Calculations on a Ga atom (bonded to 3 N at 1.86 to 1.87 Å; 2.4 Å from the defect's centre; 6.0 Å into the GaN from the interface at the Ga face (0001) of GaN) at an N vacancy (charge +3; 6.2 Å into the GaN from the interface at the N face (000-1) of GaN) in a stack of pseudomorphic Al0.25Ga0.75N layer on a GaN(0001) substrate with PBEsol ΔSCF on HSE06 geometries (remark: atoms' shifts narrowly missed their lab check; one small model of the interface; the alloy is an ordered stand-in; a final state kept from drawing electrons into an empty level) yield a ΔE_B(Ga 2p) relative to the same atom in the defect-free system of 1.70 eV, a Ga 2p binding-energy shift excluding final-state screening, vs. the same atom with no defect of 1.95 eV and a core-hole screening contribution to the Ga 2p shift with respect to the same atom in the absence of the defect of -0.25 eV.
With PBEsol ΔSCF on r2SCAN geometries, we obtain for Mo_Ga in gallium arsenide (charge -1, atom: Ga with 4 As at 2.45 to 2.46 Å, 4.0 Å from the defect) (remark: such values missed their lab check, which had only other elements; one k-point can split like atoms by about 0.3 eV) an E_B(Ga 2p) − E_B(Ga 2p, perfect crystal) of -0.40 eV.
With LAK ΔSCF on r2SCAN geometries, we obtain for a Ga atom (neighbours O at 1.82, 1.82, 1.90 and 1.92 Å; nearest metal Ga at 2.65 Å; 3.52 Å from the defect) at an O vacancy (charge +2; the missing O was bonded to 2 Ga and 1 Zn; nearest metals Ga at 2.0 Å, Zn at 2.1 Å, Zn at 2.7 Å, Ga at 3.2 Å and Ga at 3.2 Å) in amorphous oxide with a metal composition of In:Ga:Zn = 2:3:1 (remark: not checked against measurements; a learned potential made the glass; includes a lasting rearrangement of the glass; without the cell's charged background, about 0.2 eV higher per unit of positive charge) a ΔBE(Ga 2p) relative to the Ga mean in the defect-free film of 0.76 eV.
Calculations on a Ga atom (bonded to 5 O at 1.84 to 2.08 Å; 2.5 Å from the defect's centre; 5.7 Å into the amorphous InGa3Zn2O8 from the other interface) at an O vacancy with added 2 H (charge +4; 6.2 Å into the amorphous InGa3Zn2O8 from the interface) in a stack of HfO2 on InGa3Zn2O8 (both amorphous) with PBEsol ΔSCF on HSE06 geometries (remark: atoms' shifts narrowly missed their lab check; one small model of the interface; includes a wider rearrangement of the stack; atoms move off their sites; the passivant doesn't stay bonded at the defect) yield a ΔE_B(Ga 2p) relative to the same atom in the defect-free system of 0.46 eV, a Ga 2p binding-energy shift excluding final-state screening, vs. the same atom with no defect of 0.46 eV and a core-hole screening contribution to the Ga 2p shift with respect to the same atom in the absence of the defect of 0.00 eV.
With r2SCAN ΔSCF, we obtain for a Ga atom (neighbours O at 1.86, 1.87, 2.00 and 2.03 Å; H at 1.65 Å; nearest metal In at 3.05 Å; 1.65 Å from the defect) at an O vacancy holding one H (charge +1; as H on metal; the missing O was bonded to 1 In and 2 Ga; nearest metals Ga at 1.9 Å, In at 2.2 Å, Ga at 2.4 Å, Ga at 2.9 Å and Ga at 3.5 Å) in amorphous ternary oxide containing indium and gallium in a mole ratio of 1 to 1 (remark: not checked against measurements; a learned potential made the glass; without the cell's charged background, about 0.2 eV higher per unit of positive charge) a ΔBE(Ga 2p) relative to the Ga mean in the defect-free film of 0.19 eV.
With r2SCAN ΔSCF, we obtain for a Ga atom (neighbours O at 1.80, 1.88, 1.89 and 1.92 Å; nearest metal Ga at 3.04 Å) in amorphous In-Ga-Zn oxide (In:Ga:Zn = 1:2:1) (defect-free, quenched sample 5) (remark: not checked against measurements; a learned potential made the glass) a ΔBE(Ga 2p) relative to the Ga mean in the defect-free film of 0.53 eV.
Calculations on a Ga atom (neighbours O at 1.82, 1.86, 1.87 and 1.91 Å; nearest metal In at 3.16 Å; 2.28 Å from the defect) at an O vacancy (charge +2; the missing O was bonded to 2 Ga and 1 Zn; nearest metals Zn at 2.0 Å, Ga at 2.3 Å, Ga at 2.6 Å, In at 3.0 Å and Ga at 3.7 Å) in amorphous oxide with a metal composition of In:Ga:Zn = 1:4:1 with LAK ΔSCF on r2SCAN geometries (remark: not checked against measurements; a learned potential made the glass; includes a lasting rearrangement of the glass; without the cell's charged background, about 0.2 eV higher per unit of positive charge) yield a ΔBE(Ga 2p) relative to the Ga mean in the defect-free film of -0.34 eV.
Calculations on a Ga atom (neighbours O at 1.81, 1.85, 1.87 and 1.88 Å; nearest metal Ga at 2.81 Å; 2.11 Å from the defect) at an O vacancy (charge +2; the missing O was bonded to 3 Ga; nearest metals Ga at 2.1 Å, Ga at 2.2 Å, Ga at 3.0 Å, Ga at 3.1 Å and Ga at 3.3 Å) in amorphous Ga2O3 with LAK ΔSCF on r2SCAN geometries (remark: not checked against measurements; a learned potential made the glass; without the cell's charged background, about 0.2 eV higher per unit of positive charge) yield a ΔBE(Ga 2p) relative to the Ga mean in the defect-free film of 0.61 eV.
With HSE06 ΔSCF, we obtain for a Ga atom (bonded to 4 O at 1.84 to 1.97 Å; 2.0 Å from the defect's centre; 2.4 Å into the amorphous InGaZnO4 from the interface) at an O vacancy (charge +2; 2.2 Å into the amorphous InGaZnO4 from the interface) in a stack of amorphous SiO2 on amorphous InGaZnO4 (remark: atoms' shifts narrowly missed their lab check; one small model of the interface; includes a wider rearrangement of the stack; an unsure alignment; the defect has rebonded away from its first site) a ΔE_B(Ga 2p) relative to the same atom in the defect-free system of 0.33 eV.
Calculations on a Ga atom (neighbours O at 1.83, 1.84, 2.00 and 2.18 Å; H at 1.63 Å; nearest metal Ga at 2.93 Å; 1.63 Å from the defect) at an O vacancy holding two H (charge 0; as two H on metals; the missing O was bonded to 2 Ga and 1 Zn; nearest metals Zn at 1.7 Å, Ga at 2.3 Å, Ga at 2.3 Å, Zn at 3.4 Å and Ga at 3.4 Å) in amorphous ternary oxide containing gallium and zinc in a mole ratio of 1 to 2 with HSE06 ΔSCF on r2SCAN geometries (remark: not checked against measurements; a learned potential made the glass) yield a ΔBE(Ga 2p) relative to the Ga mean in the defect-free film of 0.06 eV.
Calculations on a Ga atom (neighbours O at 1.82, 1.83 and 1.90 Å; H at 1.57 Å; nearest metal In at 3.19 Å; 1.57 Å from the defect) at an O vacancy holding one H (charge -1; as H on metal; the missing O was bonded to 1 In and 2 Ga; nearest metals Ga at 1.8 Å, In at 2.4 Å, Ga at 2.8 Å, In at 3.4 Å and Ga at 3.5 Å) in amorphous oxide with a metal composition of In:Ga:Zn = 3:2:1 with LAK ΔSCF on r2SCAN geometries (remark: not checked against measurements; a learned potential made the glass; it may ionize in a larger cell; metals trap two of the electrons, and in HSE06 such forms are almost never as stable as charge +1; without the cell's charged background, about 0.2 eV higher per unit of positive charge) yield a ΔBE(Ga 2p) relative to the Ga mean in the defect-free film of -0.35 eV.
Calculations on a Ga atom (bonded to 1 O at 1.79 Å and 2 N at 1.84 to 1.85 Å; bonded to the added O; 0.9 Å into the GaN from the interface at the Ga face (0001) of GaN) at a Ga dangling bond (backed by three N) with added O (charge +1; 0.3 Å into the GaN from the interface at the Ga face (0001) of GaN) in a stack of SiO2/GaN stack with interfaces on the polar GaN faces with HSE06 ΔSCF (remark: atoms' shifts narrowly missed their lab check; one small model of the interface) yield a ΔE_B(Ga 2p) relative to the same atom in the defect-free system of 1.77 eV.
Calculations on a Ga atom (bonded to 3 O at 1.87 to 1.96 Å and 1 Zn at 2.45 Å; 1.5 Å from the defect's centre; 0.5 Å into the amorphous InGaZnO4 from the interface) at an O vacancy (charge 0; 0.2 Å into the amorphous InGaZnO4 from the interface) in a stack of Al2O3 on InGaZnO4 (both amorphous) with r2SCAN ΔSCF on HSE06 geometries (remark: atoms' shifts narrowly missed their lab check; one small model of the interface) yield a ΔE_B(Ga 2p) relative to the same atom in the defect-free system of -0.70 eV.
With r2SCAN ΔSCF, we obtain for a Ga atom (with a share of the trapped electrons; neighbours O at 1.90, 1.93 and 1.94 Å; nearest metal Ga at 2.63 Å; 1.68 Å from the defect) at an O vacancy (charge 0; the missing O was bonded to 3 Ga; nearest metals Ga at 1.6 Å, Ga at 1.7 Å, Ga at 2.3 Å, Ga at 3.2 Å and Ga at 3.3 Å) in amorphous Ga-Zn oxide (Ga:Zn = 5:1) (remark: not checked against measurements; a learned potential made the glass; includes a lasting rearrangement of the glass) a ΔBE(Ga 2p) relative to the Ga mean in the defect-free film of -0.30 eV.
Calculations on a Ga atom (neighbours O at 1.87, 1.90, 2.00 and 2.12 Å; H at 1.57 Å; nearest metal Ga at 3.00 Å; 1.57 Å from the defect) at interstitial H (charge -1; as H on metal; nearest metals Ga at 1.6 Å, Ga at 2.3 Å, Ga at 2.4 Å, Ga at 2.8 Å and Ga at 3.0 Å) in amorphous ternary oxide containing indium and gallium in a mole ratio of 1 to 5 with LAK ΔSCF on r2SCAN geometries (remark: not checked against measurements; a learned potential made the glass; usually not the lowest form at this charge; without the cell's charged background, about 0.2 eV higher per unit of positive charge) yield a ΔBE(Ga 2p) relative to the Ga mean in the defect-free film of -0.42 eV.
Calculations on a Ga atom (bonded to 4 O at 1.80 to 1.91 Å; 2.5 Å from the defect's centre; 0.5 Å into the amorphous In3GaZn2O8 from the interface) at an O vacancy with added F (charge +1; 1.8 Å into the amorphous Al2O3 from the interface) in a stack of Al2O3 on In3GaZn2O8 (both amorphous) with r2SCAN ΔSCF on HSE06 geometries (remark: atoms' shifts narrowly missed their lab check; one small model of the interface; includes a wider rearrangement of the stack) yield a Ga 2p chemical shift from the average binding energy in the bulk-like region of the amorphous In3GaZn2O8 in the absence of the defect of 0.27 eV.
Calculations on a Ga atom (neighbours O at 1.82, 1.82 and 1.94 Å; H at 1.63 Å; nearest metal In at 3.10 Å; 1.63 Å from the defect) at an O vacancy holding one H (charge +1; as H on metal; the missing O was bonded to 1 In and 2 Ga; nearest metals Ga at 1.7 Å, Ga at 2.2 Å, In at 2.3 Å, In at 3.0 Å and Zn at 3.4 Å) in amorphous oxide with a metal composition of In:Ga:Zn = 2:1:1 with LAK ΔSCF on r2SCAN geometries (remark: not checked against measurements; a learned potential made the glass; without the cell's charged background, about 0.2 eV higher per unit of positive charge) yield a ΔBE(Ga 2p) relative to the Ga mean in the defect-free film of -0.02 eV.
Calculations on a Ga atom (neighbours O at 1.84, 1.99, 2.12 and 2.15 Å; H at 1.58 Å; nearest metal Ga at 2.94 Å; 1.58 Å from the defect) at an O vacancy holding one H (charge +1; as H on metal; the missing O was bonded to 3 Ga; nearest metals Ga at 1.9 Å, Ga at 2.3 Å, Ga at 2.7 Å, Ga at 2.9 Å and Ga at 2.9 Å) in amorphous ternary oxide containing indium and gallium in a mole ratio of 1 to 2 with LAK ΔSCF on r2SCAN geometries (remark: not checked against measurements; a learned potential made the glass; without the cell's charged background, about 0.2 eV higher per unit of positive charge) yield a ΔBE(Ga 2p) relative to the Ga mean in the defect-free film of -0.10 eV.
Calculations on a Ga atom (with a share of the trapped electrons; neighbours O at 1.90, 1.90 and 1.91 Å; nearest metal In at 2.76 Å; 1.7 Å from the defect) at an O vacancy holding one H (charge -1; as H on metal; the missing O was bonded to 1 In and 2 Ga; nearest metals Ga at 1.7 Å, Ga at 1.9 Å, In at 1.9 Å, In at 3.2 Å and In at 3.3 Å) in amorphous ternary oxide containing indium and gallium in a mole ratio of 2 to 1 with LAK ΔSCF on r2SCAN geometries (remark: not checked against measurements; a learned potential made the glass; it may ionize in a larger cell; metals trap two of the electrons, and in HSE06 such forms are almost never as stable as charge +1; without the cell's charged background, about 0.2 eV higher per unit of positive charge) yield a ΔBE(Ga 2p) relative to the Ga mean in the defect-free film of -0.59 eV.
With r2SCAN ΔSCF, we obtain for a Ga atom (with a share of the trapped electrons; neighbours O at 1.85, 1.88 and 1.90 Å; nearest metal Zn at 2.49 Å; 4.39 Å from the defect) at interstitial H (charge -1; as a hydroxyl; nearest metals Ga at 2.3 Å, Zn at 2.4 Å, Ga at 2.5 Å, Ga at 2.5 Å and Zn at 2.7 Å) in amorphous ternary oxide containing gallium and zinc in a mole ratio of 2 to 1 (remark: not checked against measurements; a learned potential made the glass; metals trap two of the electrons; includes a lasting rearrangement of the glass; without the cell's charged background, about 0.2 eV higher per unit of positive charge) a ΔBE(Ga 2p) relative to the Ga mean in the defect-free film of -0.47 eV.
With HSE06 ΔSCF on r2SCAN geometries, we obtain for a Ga atom (with a share of the trapped electrons; neighbours O at 1.86, 1.88 and 2.00 Å; nearest metal Zn at 2.44 Å; 4.07 Å from the defect) at interstitial H (charge -1; as a hydroxyl; nearest metals Zn at 2.4 Å, In at 2.7 Å, In at 3.1 Å, Ga at 3.1 Å and Ga at 3.2 Å) in amorphous oxide with a metal composition of In:Ga:Zn = 4:1:1 (remark: not checked against measurements; a learned potential made the glass; it may ionize in a larger cell; metals trap two of the electrons, and in HSE06 such forms are almost never as stable as charge +1; includes a lasting rearrangement of the glass; without the cell's charged background, about 0.2 eV higher per unit of positive charge) a ΔBE(Ga 2p) relative to the Ga mean in the defect-free film of -0.99 eV.
Calculations on a Ga atom (neighbours O at 1.80, 1.82, 1.86 and 1.89 Å; nearest metal Zn at 2.90 Å; 3.65 Å from the defect) at interstitial H (charge +1; as a hydroxyl; nearest metals Ga at 2.6 Å, In at 2.7 Å, In at 2.7 Å, Ga at 3.0 Å and Zn at 3.4 Å) in InGaZnO4 with an amorphous structure with LAK ΔSCF on r2SCAN geometries (remark: not checked against measurements; a learned potential made the glass; includes a lasting rearrangement of the glass; without the cell's charged background, about 0.2 eV higher per unit of positive charge) yield a ΔBE(Ga 2p) relative to the Ga mean in the defect-free film of -0.13 eV.
Calculations on a Ga atom (with a share of the trapped electrons; neighbours O at 1.90, 1.94 and 1.95 Å; nearest metal Zn at 2.49 Å; 1.61 Å from the defect) at an O vacancy with one H 3.6 Å away (charge -1; as H on metal; the missing O was bonded to 3 In and 1 Ga; the metals nearest to the vacant site are Zn at 1.5 Å, Ga at 1.6 Å, In at 2.5 Å, Zn at 2.8 Å and Zn at 3.5 Å) in amorphous oxide with a metal composition of In:Ga:Zn = 3:1:2 with r2SCAN ΔSCF (remark: not checked against measurements; a learned potential made the glass; it may ionize in a larger cell; metals trap two of the electrons, and in HSE06 such forms are almost never as stable as charge +1; without the cell's charged background, about 0.2 eV higher per unit of positive charge) yield a ΔBE(Ga 2p) relative to the Ga mean in the defect-free film of -0.49 eV.
With HSE06 ΔSCF on r2SCAN geometries, we obtain for a Ga atom (with a share of the trapped electrons; neighbours O at 1.85, 1.88 and 1.90 Å; nearest metal Zn at 2.38 Å; 2.46 Å from the defect) at an O vacancy holding one H (charge -1; as H on metal; the missing O was bonded to 2 Ga and 1 Zn; nearest metals Ga at 1.7 Å, Zn at 1.9 Å, Ga at 2.5 Å, Zn at 3.2 Å and Ga at 3.3 Å) in amorphous oxide with a metal composition of In:Ga:Zn = 1:3:6 (remark: not checked against measurements; a learned potential made the glass; it may ionize in a larger cell; metals trap two of the electrons, and in HSE06 such forms are almost never as stable as charge +1; without the cell's charged background, about 0.2 eV higher per unit of positive charge) a ΔBE(Ga 2p) relative to the Ga mean in the defect-free film of -1.11 eV.